Simulation summary

## tantalum niobium vanadium oxide (Ta2NbVO10) (space group Pm, #6)
LAK results
remark: doubtful: it includes the strain energy of another functional's geometry
ΔE_mix vs. Pm Ta3NbO10 and Pm NbV3O10: 13.39 meV/atom